Computed values

monoclinic Hg2Cd4SSe5 [Cm, monoclinic], neutral Vac_{Cd} (site 3 of 4), calculated in a cell of 36 atoms
functional: r²SCAN
average outward movement of the atoms coordinating the defect site: -0.156 Å
maximum change in position of a host atom: 0.220 Å

bridgmanite (MgSiO3) [Pnma, orthorhombic], neutral Vac_{Mg}, calculated in a cell of 40 atoms
functional: PBEsol
average outward movement of the atoms coordinating the defect site: 0.071 Å
maximum change in position of a host atom: 0.128 Å

hexagonal Nb4C2PS [P-6m2, hexagonal], neutral Vac_{C}, 32-atom supercell at +2.4% (0001) epitaxial strain
functional: PBE
average outward movement of the atoms coordinating the defect site: 0.029 Å
maximum change in position of a host atom: 0.081 Å

trigonal GaIn2P3 [P3m1, trigonal], neutral In_{P} (next to 4 In), biaxially strained by +0.5% in the (0001) plane ({111} in cubic notation), cell of 24 atoms
functional: PBEsol
average outward movement of the atoms coordinating the defect site: 0.179 Å
maximum change in position of a host atom: 0.272 Å

cubic NbO [Pm-3m, cubic], neutral Vac_{Nb}, calculated in a cell of 24 atoms
functional: r²SCAN
average outward movement of the atoms coordinating the defect site: 0.030 Å
maximum change in position of a host atom: 0.074 Å

PtCuAl3 [P3m1], neutral Cu-on-Pt antisite, 30-atom cell
functional: PBE
average outward movement of the atoms coordinating the defect site: -0.022 Å
maximum change in position of a host atom: 0.047 Å

rhombohedral Si3C [R-3m, rhombohedral], neutral Vac_{Si} (next to 1 C), calculated in a cell of 32 atoms
functional: r²SCAN
remark: doubtful: a label or description may not fit the structure that was computed
average outward movement of the atoms coordinating the defect site: 0.180 Å

HfZrCO [R3m], neutral C vacancy, 28-atom cell
functional: PBEsol
average outward movement of the atoms coordinating the defect site: 0.037 Å
maximum change in position of a host atom: 0.058 Å

In2GaAlO6 [R3], neutral In vacancy (site 1 of 2), 40-atom cell
functional: PBEsol
average outward movement of the atoms coordinating the defect site: 0.135 Å
maximum change in position of a host atom: 0.210 Å

cubic Ga4ZnMgO8 [F-43m, cubic], neutral Zn_{Ga}, calculated in a cell of 28 atoms
functional: PBE
average outward movement of the atoms coordinating the defect site: 0.056 Å
maximum change in position of a host atom: 0.061 Å

GaCr2C MAX phase, neutral Vac_{Cr}, calculated in a cell of 32 atoms
functional: PBEsol
average outward movement of the atoms coordinating the defect site: -0.076 Å
maximum change in position of a host atom: 0.079 Å

Ge3Si3N8 [P-6], neutral N vacancy (next to 2 Ge and 1 Si), 28-atom cell
functional: PBE
average outward movement of the atoms coordinating the defect site: 0.133 Å
maximum change in position of a host atom: 0.812 Å

orthorhombic NbZrHfN3 [Imm2, orthorhombic], neutral Nb_{Hf}, calculated in a cell of 30 atoms
functional: r²SCAN
average outward movement of the atoms coordinating the defect site: 0.079 Å
maximum change in position of a host atom: 0.197 Å

tetragonal Fe7MnN2 [P4/mmm, tetragonal], neutral Vac_{N}, calculated in a cell of 40 atoms
functional: PBE
average outward movement of the atoms coordinating the defect site: -0.099 Å
maximum change in position of a host atom: 0.238 Å

RuCuAl4 [P4/mmm], neutral Ru vacancy, 24-atom cell
functional: PBEsol
average outward movement of the atoms coordinating the defect site: -0.055 Å
maximum change in position of a host atom: 0.064 Å

trigonal ordered Ge0.75Si0.25 [P3m1, trigonal], neutral Vac_{Ge} (site 5 of 6), calculated in a cell of 32 atoms
functional: r²SCAN
average outward movement of the atoms coordinating the defect site: -0.615 Å
maximum change in position of a host atom: 2.304 Å

ZrTiN2 [R-3m], neutral Ti vacancy, 28-atom cell
functional: r²SCAN
average outward movement of the atoms coordinating the defect site: 0.119 Å
maximum change in position of a host atom: 0.127 Å

Ti2NbN3 [Immm], neutral N vacancy (site 2 of 2), 30-atom cell
functional: PBE
average outward movement of the atoms coordinating the defect site: 0.066 Å
maximum change in position of a host atom: 0.085 Å

Hf2Si [I4/mcm], neutral Si vacancy, 24-atom cell
functional: LDA
average outward movement of the atoms coordinating the defect site: -0.006 Å
maximum change in position of a host atom: 0.038 Å

rhombohedral ordered SnS1.75Te0.25 [R3m, rhombohedral], neutral S_{Sn} (next to 5 S and 1 Te), calculated in a cell of 24 atoms
functional: PBEsol
average outward movement of the atoms coordinating the defect site: -0.047 Å
maximum change in position of a host atom: 0.302 Å

perovskite KMgF3 [Pm-3m], neutral F vacancy, 35-atom cell
functional: PBEsol
average outward movement of the atoms coordinating the defect site: 0.006 Å
maximum change in position of a host atom: 0.040 Å

rhombohedral Al4Ga3P7 [R3m, rhombohedral], neutral Ga_{Al} (site 2 of 4), calculated in a cell of 42 atoms
functional: PBEsol
average outward movement of the atoms coordinating the defect site: -0.005 Å
maximum change in position of a host atom: 0.005 Å

rhombohedral ordered InP0.5Sb0.5 [R3m, rhombohedral], neutral P_{Sb}, calculated in a cell of 28 atoms
functional: PBEsol
average outward movement of the atoms coordinating the defect site: -0.199 Å
maximum change in position of a host atom: 0.201 Å

willemite-II Si3N4 [I-43d], neutral N vacancy, 28-atom cell
functional: LDA
average outward movement of the atoms coordinating the defect site: -0.061 Å
maximum change in position of a host atom: 0.077 Å

Sc2InAlN4 [Cm], neutral Sc vacancy (site 2 of 2), 32-atom cell
functional: PBE
average outward movement of the atoms coordinating the defect site: 0.127 Å
maximum change in position of a host atom: 0.162 Å

orthorhombic ordered Ga0.5Al0.5N [Pmc2_1, orthorhombic], neutral Vac_{Ga}, calculated in a cell of 32 atoms
functional: PBE
average outward movement of the atoms coordinating the defect site: 0.184 Å
maximum change in position of a host atom: 0.206 Å

Fe6PtNi [P4/mmm], neutral Fe vacancy (next to 8 Fe), 32-atom cell
functional: PBE
average outward movement of the atoms coordinating the defect site: -0.085 Å
maximum change in position of a host atom: 0.085 Å

tetragonal ZnHgCdMgTe4 [I-4, tetragonal], neutral Zn_{Mg}, calculated in a cell of 32 atoms
functional: LDA
average outward movement of the atoms coordinating the defect site: -0.122 Å
maximum change in position of a host atom: 0.123 Å

cubic SnNi4Lu [F-43m, cubic], neutral Vac_{Sn}, calculated in a cell of 24 atoms
functional: PBE
average outward movement of the atoms coordinating the defect site: -0.026 Å
maximum change in position of a host atom: 0.350 Å

α-Ge3N4, neutral Vac_{N} (site 4 of 4), calculated in a cell of 28 atoms
functional: PBEsol
average outward movement of the atoms coordinating the defect site: -0.092 Å
maximum change in position of a host atom: 0.092 Å

monoclinic AlGaIn2N4 [Cm, monoclinic], neutral In_{Ga} (site 1 of 2), calculated in a cell of 32 atoms
functional: PBE
average outward movement of the atoms coordinating the defect site: 0.150 Å
maximum change in position of a host atom: 0.161 Å

trigonal Zn2CdMgO4 [P3m1, trigonal], neutral Vac_{Zn} (site 4 of 4), calculated in a cell of 48 atoms
functional: PBE
average outward movement of the atoms coordinating the defect site: 0.379 Å
maximum change in position of a host atom: 0.422 Å